{"compound": "interstitial oxygen at the asymmetric 35.4° Σ27 grain boundary (1 -4 1)/(-11 -4 5) in face-centred cubic iridium", "system": "ML-potential energy ranking 2 of 123 (1 = lowest energy), solute loading 1.06 atoms per nm²", "method": "RPBE", "remark": "not checked against measurements; the solute changed the boundary's structure", "solute energy relative to that at its most favourable site in bulk Ir (negative values indicate a segregation tendency) [eV]": -2.34}